r2SCAN run on beta-Si3N4 in P63/m, interstitial Si, net spin 0 μB at charge +2 and 1 μB at charge +1 (remark: such barriers missed their lab check, and real ones can be far lower) finished: classical capture barrier from the configuration-coordinate curves (hole capture at charge +1) = 0.58 eV, Marcus capture barrier (hole capture at charge +1) = 0.28 eV
DD-r²SCAN run on InGaZnO4 (IGZO) in #10, Zn_In, with its cations ordered, on the In site with 6 O neighbours at a mean 2.19 Å, net spin 1 μB at charge 0 and 0 μB at charge -1, in a metastable form at charge -1 (remark: the carrier changes its orbital on the way; from an extrapolated curve; such barriers missed their lab check, and real ones can be far lower) finished: classical capture barrier from the configuration-coordinate curves (hole capture at charge -1) = 0.03 eV
DD-r²SCAN run on monoclinic hafnium oxide, Os_Hf, net spin 1 μB at charge -1 and 0 μB at charge -2 (remark: such barriers missed their lab check, and real ones can be far lower) finished: classical capture barrier from the configuration-coordinate curves (electron capture at charge -1) = 0.06 eV, Marcus capture barrier (electron capture at charge -1) = 0.02 eV
HSE06 run on 4H-silicon carbide in #186, Hg_Si, on the hexagonal site of Si, net spin 1 μB at charge -1 and 0 μB at charge -2 (remark: from an extrapolated curve; such barriers missed their lab check, and real ones can be far lower) finished: classical capture barrier from the configuration-coordinate curves (hole capture at charge -2) = 1.72 eV
DD-r²SCAN run on beta-Ga2O3 in C2/m, Cr on Ga's site, on the Ga site with 6 O neighbours at a mean 2.00 Å, net spin 1 μB at charge +2 and 2 μB at charge +1, in a metastable form at charge +2 (remark: may be a broken-symmetry spin state; the carrier changes its orbital on the way; the host also self-traps holes; from an extrapolated curve; such barriers missed their lab check, and real ones can be far lower) finished: classical capture barrier from the configuration-coordinate curves (hole capture at charge +1) = 0.04 eV
DD-r²SCAN run on diamond cubic silicon in #227, Re_Si, net spin 1 μB at charge 0 and 0 μB at charge -1 (remark: such barriers missed their lab check, and real ones can be far lower) finished: classical capture barrier from the configuration-coordinate curves (electron capture at charge 0) = 1.93 eV, Marcus capture barrier (electron capture at charge 0) = 2.03 eV, Marcus capture barrier (hole capture at charge -1) = 0.71 eV
r2SCAN run on zinc-blende SiGe in F-43m, Ga on Si's site next to a vacancy of Si, an ordered alloy, net spin 1 μB at charge -2 and 0 μB at charge -3 (remark: the same atoms are lower as another defect; the pair isn't bound at some charges; one charge would lose its carrier to a band; such barriers missed their lab check, and real ones can be far lower) finished: classical capture barrier from the configuration-coordinate curves (electron capture at charge -2) = 0.08 eV, Marcus capture barrier (electron capture at charge -2) = 0.09 eV, Marcus capture barrier (hole capture at charge -3) = 1.28 eV
DD-r²SCAN run on alpha-Al2O3 in R-3c, interstitial H, net spin 0 μB at charge +1 and 1 μB at charge 0 (remark: one charge is never the lowest (negative U); one vibration describes it poorly; from an extrapolated curve; such barriers missed their lab check, and real ones can be far lower) finished: classical capture barrier from the configuration-coordinate curves (electron capture at charge +1) = 0.26 eV, Marcus capture barrier (electron capture at charge +1) = 0.13 eV
DD-r²SCAN run on wurtzite gallium nitride, Si_N, net spin 1 μB at charge +4 and 0 μB at charge +3, in a metastable form at charge +4 (remark: it has rearranged away from the named sites; one charge is never the lowest (negative U); the same atoms are lower as another defect; an unsure charge correction; from an extrapolated curve; such barriers missed their lab check, and real ones can be far lower) finished: classical capture barrier from the configuration-coordinate curves (electron capture at charge +4) = 1.84 eV
HISS run on α-quartz silica, Au_i, net spin 0 μB at charge +1 and 1 μB at charge 0 (remark: one charge is never the lowest (negative U); from an extrapolated curve; such barriers missed their lab check, and real ones can be far lower) finished: classical capture barrier from the configuration-coordinate curves (electron capture at charge +1) = 0.12 eV
HISS run on monoclinic ZrO2 in P21/c, Hg on Zr's site, net spin 1 μB at charge -1 and 0 μB at charge -2 (remark: one charge is never the lowest (negative U); the carrier changes its orbital on the way; such barriers missed their lab check, and real ones can be far lower) finished: classical capture barrier from the configuration-coordinate curves (electron capture at charge -1) = 2.35 eV, Marcus capture barrier (electron capture at charge -1) = 2.45 eV
HSE06 run on bixbyite indium oxide in #206, Bi_In, on the In site with 6 O neighbours at a mean 2.19 Å, net spin 0 μB at charge +2 and 1 μB at charge +1, in a metastable form at charge +2 (remark: the host also self-traps holes; such barriers missed their lab check, and real ones can be far lower) finished: classical capture barrier from the configuration-coordinate curves (hole capture at charge +1) = 0.15 eV
HISS run on diamond (carbon), Fe_C, net spin 1 μB at charge +1 and 0 μB at charge 0 (remark: from an extrapolated curve; such barriers missed their lab check, and real ones can be far lower) finished: classical capture barrier from the configuration-coordinate curves (hole capture at charge 0) = 1.68 eV
r2SCAN run on zinc-blende GaAs in F-43m, Ni on Ga's site, net spin 3 μB at charge 0 and 2 μB at charge -1 (remark: from an extrapolated curve; such barriers missed their lab check, and real ones can be far lower) finished: classical capture barrier from the configuration-coordinate curves (electron capture at charge 0) = 0.64 eV
HISS run on ordered Hf0.5Zr0.5O2 in #7, Co_Hf, net spin 4 μB at charge -1 and 3 μB at charge -2 (remark: from an extrapolated curve; such barriers missed their lab check, and real ones can be far lower) finished: classical capture barrier from the configuration-coordinate curves (electron capture at charge -1) = 2.00 eV
HSE06 run on diamond-cubic germanium, H_i–V_Ge center, net spin 1 μB at charge -2 and 0 μB at charge -3 (remark: less sure for a partly filled level; from an extrapolated curve; such barriers missed their lab check, and real ones can be far lower) finished: classical capture barrier from the configuration-coordinate curves (electron capture at charge -2) = 0.07 eV